DFT results

[GW (G₀W₀@r2SCAN)] HKP [P1], uniaxial [100] strain of +1.5%: calculated smallest direct gap = 3.846 eV